With PET-OMAD-S (machine-learned potential), we obtain for Zn₂Cu₄Ge₂S₄Te₃Se in #1 a transverse wave speed cT in a polycrystalline solid of 2.280 km s⁻¹ and a Debye temperature from elastic constants of 273.5 K.
With MACE-MPA-0 (machine-learned potential), we obtain for Y₈C₂BiSb₃ in #38 a transverse wave speed cT in a polycrystalline solid of 1.960 km s⁻¹ and a Debye temperature from elastic constants of 221.5 K.
Calculations on CuCoLa₂O₆ in #148 with PBEsol yield a transverse wave speed cT in a polycrystalline solid of 2.718 km s⁻¹ and a Debye temperature from elastic constants of 407.5 K.
With PET-OMat-S (machine-learned potential), we obtain for Ba3SrCa2Pd3Ag3 in C2 a transverse wave speed cT in a polycrystalline solid of 1.593 km s⁻¹ and a Debye temperature from elastic constants of 169.1 K.
With PET-MAD-S 1.6 (machine-learned potential), we obtain for Ag₄ScCaSrGe₃ in #24 a transverse wave speed cT in a polycrystalline solid of 2.002 km s⁻¹ and a Debye temperature from elastic constants of 239.3 K.
With SevenNet-l3i5+D3(BJ) (machine-learned potential), we obtain for ZnMg₄CdTe₆ in #8 a transverse wave speed cT in a polycrystalline solid of 1.617 km s⁻¹ and a Debye temperature from elastic constants of 169.9 K.
With BEEF-vdW, we obtain for BiAcKCsTe₄ in #10 a transverse wave speed cT in a polycrystalline solid of 1.545 km s⁻¹ and a Debye temperature from elastic constants of 145.1 K.
Calculations on In₆Pt₂PrLaMg₂ in #25 with MACE-MPA-0 (machine-learned potential) yield a transverse wave speed cT in a polycrystalline solid of 1.845 km s⁻¹ and a Debye temperature from elastic constants of 214.5 K.
With HSE06, we obtain for Sr₄Po₃S in #221 a transverse wave speed cT in a polycrystalline solid of 1.950 km s⁻¹ and a Debye temperature from elastic constants of 192.7 K.
Calculations on AuRb₂K₃O₂Te in #115 with MACE-MPA-0 (machine-learned potential) yield a transverse wave speed cT in a polycrystalline solid of 1.795 km s⁻¹ and a Debye temperature from elastic constants of 187.1 K.
Calculations on GaCaI₃ in #12 with PBEsol yield a transverse wave speed cT in a polycrystalline solid of 1.219 km s⁻¹ and a Debye temperature from elastic constants of 119.0 K.
With PBEsol, we obtain for Sr3STeSe in P2/m a transverse wave speed cT in a polycrystalline solid of 2.467 km s⁻¹ and a Debye temperature from elastic constants of 259.9 K.